Computed values

1. LuHfSbO6 [P312, no. 149]: SevenNet-0+D3(BJ) (machine-learned potential) (remark: without LO-TO splitting) ω_max(Γ) 651 cm^-1
2. Ta2NbHfN4 [Pmm2, no. 25]: GGA-PBEsol (remark: without LO-TO splitting) ω_max(Γ) 618 cm^-1
3. CuNbO3 [C2/m, no. 12], +3% biaxial strain in the (100) plane, other dimensions held: GGA-PBEsol (remark: without LO-TO splitting) ω_max(Γ) 857 cm^-1
4. Cd2Mg2STe3 [P3m1, no. 156]: GGA-PBEsol (remark: without LO-TO splitting) ω_max(Γ) 287 cm^-1